| compound | symmetry | system | method | remark | result |
|---|---|---|---|---|---|
| TaAs | I4_1md, no. 109 | substrate-free layer, 2.93 nm thick, parallel to the (001) plane, 20 atomic layers, unlike faces with the top one Ta-terminated, 300 K, current along the less conductive in-plane <100> axis, by projection on atomic spheres | r²SCAN | magnetic here, unlike the bulk, perhaps spuriously | relative contribution of atomic layer 19 from the top (tantalum) to the ballistic conductance 7.3 %; relative contribution of atomic layer 20 from the top (arsenic) to the ballistic conductance 9.1 % |
| Mo3Al | Pm-3n, no. 223 | free-standing [100] NW (diameter 0.97 nm), 24 atoms per repeat, as Al6Mo18, 300 K, current along the wire, by projection on atomic spheres | r²SCAN | magnetic here, unlike the bulk, perhaps spuriously; functionals differ widely on its moments | ballistic conductance fraction at undercoordinated sites 82.0 % |
| Co | P6_3/mmc, no. 194 | substrate-free layer, 0.79 nm thick, parallel to the (0001) plane, 4 atomic layers, with 9.6 F atoms/nm² adsorbed in an ordered layer on the top face, 300 K, current along [11-20], by projection on atomic spheres | PBEsol | a lower magnetic state may have been missed | ballistic conductance projected onto the F adsorbate, normalized to the total 1.3 %; relative contribution of atomic layer 1 from the top to the ballistic conductance 22.2 %; relative contribution of atomic layer 2 from the top to the ballistic conductance 25.7 %; relative contribution of atomic layer 3 from the top to the ballistic conductance 23.9 %; relative contribution of atomic layer 4 from the top to the ballistic conductance 26.9 % |